Computed values

* In5Te6 [C2/m], -1.5% biaxial strain in the (010) plane: PET-OMAD-S (machine-learned potential) strain energy per atom 2.743 meV/atom, avg. in-plane stress (+ = tension) -1.006 GPa
* 1T-hafnium(IV) sulfide [P-3m1], uniaxial strain ε = +2% along [0001]: LDA me* 0.56 m_0
* Nb-V-Fe compound Nb2V3Fe [R-3m], ε_biax = -0.8% in the (0001) plane: r²SCAN calculated VBM–CBM gap 0.0 eV
* Be2SnPbAs4 [I-4], at 1 GPa: HSE06 calculated direct band gap 0.875 eV
* CrRh [R-3m]: SCAN (remark: not the ground state; doubtful: it includes the strain energy of another functional's geometry) ΔHf 0.2 eV per atom
* MgCoNi3O8 (magnesium cobalt nickel oxide) [R-3m]: v2-sregTM mean density of states in a window of roughly ±0.4 eV centred on EF 0.653 states/eV per atom
* WSiC2 [R3m], uniaxial strain ε = -0.8% along [1-100]: PBEsol mean density of states in a window of roughly ±0.2 eV centred on EF 0.413 states/eV per atom, mean Fermi velocity ⟨vF⟩ 3.428 10⁵ m/s, strain energy per atom 0.864 meV/atom, axial stress under uniaxial loading (tensile positive) -2.856 GPa
* IrPtCo6Si4 (iridium platinum cobalt silicide) [Pm], ε_biax = -0.5% in the (001) plane: PBEsol mean atomic volume 11 A^3/atom
* Hf-Ti-In compound Hf3Ti2In3 [Immm]: HSE03 calculated VBM–CBM gap 0.0 eV
* Ag-Cu-Al compound Ag2CuAl5 [Cmmm], ε_biax = -2.25% in the (010) plane: PBEsol mean atomic volume 15 A^3/atom
* RuRh3Co2 [P3m1]: mTASK calculated VBM–CBM gap 0.0 eV
* GdAu2Si2 (gadolinium gold silicide) [P4/nmm]: HISS calculated VBM–CBM gap 0.0 eV
* bcc Sn [Im-3m]: MS0 calculated VBM–CBM gap 0.0 eV; vs observed: Sn (α): band gap = 0.0 eV (300 K, direct)
* Pd-In-Sn compound Pd12InSn2 [I4/m]: PET-OMAD-S (machine-learned potential) mean atomic volume 15 A^3/atom
* Ag2ZnSnS3Te [Cm], +1.5% shear strain between [100] and [010]: HSE06 calculated VBM–CBM gap 1.0 eV
* Ca2Ir4ZnSi3 (calcium iridium zinc silicide) [P-4m2]: PET-OMAD-S (machine-learned potential) mean atomic volume 17 A^3/atom